First-principles data

crystal  space group  case  functional  remark  result
4H-SiC(0001) with 1 ML of H (one atop each surface Si)  -  reaction Si-H* + Ru(EtCp)2 → Si-Ru(EtCp)* + EtCpH (Ru(EtCp)2 = bis(ethylcyclopentadienyl)ruthenium), 0.98 nm² cell, gas at 10 Pa  transition-state theory on HSE06-D3(BJ)//r2SCAN+rVV10  r2SCAN+rVV10 missed its lab check on sticking probabilities; a lower path may exist; crowded by its periodic images; on the hexagonally stacked one of this polytype's two terraces; the saddle covers only part of the step; the saddle may be that of another motion  log10 of the net rate per site in s⁻¹, ignoring competing reactions (150 °C) -33.6; log10 of the net rate per site in s⁻¹, ignoring competing reactions (250 °C) -27.3; log10 of the net rate per site in s⁻¹, ignoring competing reactions (350 °C) -22.9; log10 of the net rate per site in s⁻¹, ignoring competing reactions (450 °C) -19.8
surface reaction Co(CO)3(ad) → Co(CO)2(ad) + CO(ad) on Si-terminated CoSi2(111) after deposition of 16.1 Si atoms/nm²  -  1.12 nm² cell  harmonic transition-state theory on rev-vdW-DF2  this method missed its lab check on clean surfaces' barriers  log10 of the forward rate constant in s⁻¹ (200 °C) 9.8; log10 of the forward rate constant in s⁻¹ (300 °C) 10.3; log10 of the forward rate constant in s⁻¹ (400 °C) 10.7; log10 of the backward rate constant in s⁻¹ (300 °C, per site at unit coverages) 9.4
hydroxylated α-phase Al2O3(0001) with 15.3 bridging OH per nm², after replacing 15.3 OH per nm² with F  -  1.37 nm² cell  RPBE//r2SCAN+rVV10  -  shift of the vacuum level from the unmodified surface (against the potential deep in the slab) 3.31 eV
InAg2Mg  Fm-3m  -  r2SCAN + Boltzmann transport  this method missed its lab check; the lattice has imaginary phonons at 295 K in one or more functionals  electron mean free path at 295 K, as ρλ over the phonon-limited resistivity 20.0 nm; current-weighted electron mean free path at 295 K 22.4 nm
amorphous Ga2O3  -  O atom (bonded to 3 Ga; 3.29 Å from the defect) at interstitial H (charge -1; as H on metal; nearest metals Ga at 1.5 Å, Ga at 3.0 Å, Ga at 3.1 Å, Ga at 3.1 Å and Ga at 3.2 Å)  LAK on r2SCAN geometries  such values missed their lab check; a learned potential made the glass; usually not the lowest form at this charge  quadrupole coupling C_Q of ¹⁷O 5.59 MHz
a-HfO2 (6.7 OH/nm²)  -  inhibitor layer of isopropanol (bound by iPrOH + OH* → C3H7O* + H2O), 1.19 nm² cell, 0.8 molecules per nm²  r2SCAN+rVV10  one patch of a glass that a learned potential made  highest occupied level of the slab (relative to vacuum) -5.60 eV; lowest unoccupied level of the slab (relative to vacuum) -1.25 eV
NH2 adsorbed at the Si-terminated (011) face of MnP-structured RhSi, with axes b < a < c  -  -  r2SCAN+rVV10//rev-vdW-DF2  the same calculation in rev-vdW-DF2 missed its lab check  formation energy (against NH3(g) and H2(g)) -0.99 eV
cleavage of the Si–N bond of the silicon nitride cluster model Si(NHSiH3)2(OH)-NHSiH3 by HF in aqueous solution  -  3 further explicit waters, etchant at 1 mol/L, associative path  ωB97M-V/SMD//B3LYP-D4  this method missed its lab check; ωB97M-V's Si-N barriers are far below those from measured etch rates  Gibbs energy barrier at 25 °C (largest rise from the reactants or any minimum reached first) 45.4 kJ/mol; log10 of the Eyring rate per bond in s⁻¹ (25 °C, 1 mol/L of etchant) 4.8; log10 of the second-order Eyring rate constant per bond in L mol⁻¹ s⁻¹ (25 °C, dilute limit) 4.8